| Compound | Symmetry | Theory | Single-crystal elastic constant C33 [GPa] | Single-crystal elastic constant C44 [GPa] | Isotropic Poisson ratio (VRH) | Aggregate compressional wave velocity VP [km/s] | Transverse sound velocity vt of the polycrystalline aggregate [km/s] | Debye temperature from elastic constants [K] |
|---|---|---|---|---|---|---|---|---|
| tetragonal ordered PdIn0.75Al0.25 | P4/mmm | DFT-PBEsol | 168.9 | 64.05 | 0.366 | 4.452 | 2.044 | 270.1 |